DFT results

We ran harmonic transition-state theory on RPBE//rev-vdW-DF2 on the decomposition of adsorbed MoOCl4 to adsorbed MoOCl3 and adsorbed Cl on silicon-terminated tetragonal MoSi2(112) with 16.9 extra silicon atoms preadsorbed per square nanometer (A = 1.24 nm²) (remark: the layer has a lower arrangement that the search missed; the saddle has no imaginary mode on a rigid slab; the surface itself rearranges; counts from the reactant's rearranged layer; the saddle is mainly another motion than the bond's breaking; may be too fast, as any rise to the separated fragments isn't counted) and found that its log10 of the reaction probability per collision from the gas (300 °C) is 0.0.